Simulation summary

[r²SCAN+U] NpBa2O5 (C2/c, monoclinic): Np spin moment magnitude (with SOC) = 0.92 Bohr magnetons
[r²SCAN+rVV10] ThCoBr (P-3m1, trigonal): Co spin moment magnitude (with SOC) = 0.50 Bohr magnetons
[r²SCAN+rVV10] Am5NaSe8 (I-4, tetragonal): Am spin moment magnitude (with SOC) = 5.83 Bohr magnetons, Se spin moment magnitude (with SOC) = 0.18 Bohr magnetons, total spin mag. moment incl. SO coupling = 29.28 μB per formula unit
[r²SCAN+U] RuPuSr2O6 (P2_1/c, monoclinic): Pu spin moment magnitude (with SOC) = 3.31 Bohr magnetons, Ru spin moment magnitude (with SOC) = 1.11 Bohr magnetons, total spin mag. moment incl. SO coupling = 1.86 μB per formula unit
[DFT-r2SCAN] Sr2CaPtO6 (P21/c): Pt spin moment magnitude (with SOC) = 0.50 Bohr magnetons, O spin moment magnitude (with SOC) = 0.14 Bohr magnetons, total spin mag. moment incl. SO coupling = 1.60 μB per formula unit
[r²SCAN+rVV10] NpKI6 (C2/m, monoclinic): Np spin moment magnitude (with SOC) = 2.60 Bohr magnetons
[DFT-r2SCAN] NpY2N4 (Pbam, orthorhombic): Np spin moment magnitude (with SOC) = 0.93 Bohr magnetons
[DFT-r2SCAN] TaFeCo2 (P4/mmm): Ta spin moment magnitude (with SOC) = 0.34 Bohr magnetons, Fe spin moment magnitude (with SOC) = 2.34 Bohr magnetons, Co spin moment magnitude (with SOC) = 0.66 Bohr magnetons, total spin mag. moment incl. SO coupling = 2.88 μB per formula unit
[r²SCAN+rVV10] NaLi3Pa2Te6 (C2/m): Pa spin moment magnitude (with SOC) = 0.94 Bohr magnetons
[r²SCAN+U] KUPuBr6 (P-31c): U spin moment magnitude (with SOC) = 2.72 Bohr magnetons, Pu spin moment magnitude (with SOC) = 5.36 Bohr magnetons, total spin mag. moment incl. SO coupling = 8.76 μB per formula unit
[r²SCAN+rVV10] Na3MnNp2Te6 (C2/m): Mn spin moment magnitude (with SOC) = 4.50 Bohr magnetons, Np spin moment magnitude (with SOC) = 3.47 Bohr magnetons, total spin mag. moment incl. SO coupling = 11.77 μB per formula unit
[DFT-r2SCAN] Pu2BaF8 (P-1, triclinic): Pu spin moment magnitude (with SOC) = 4.27 Bohr magnetons
[DFT-r2SCAN] PbAg3Cl2F6 (C2/m, monoclinic): Ag spin moment magnitude (with SOC) = 0.16 Bohr magnetons
[r²SCAN+U+rVV10] CoCuTlCl5 (P1, triclinic): Cu spin moment magnitude (with SOC) = 0.54 Bohr magnetons, Co spin moment magnitude (with SOC) = 2.56 Bohr magnetons
[r²SCAN+rVV10] UAt4 (C2/m, monoclinic): U spin moment magnitude (with SOC) = 2.08 Bohr magnetons
[DFT-r2SCAN] WMnRh2 (P4/mmm): W spin moment magnitude (with SOC) = 0.67 Bohr magnetons, Mn spin moment magnitude (with SOC) = 3.36 Bohr magnetons, total spin mag. moment incl. SO coupling = 2.64 μB per formula unit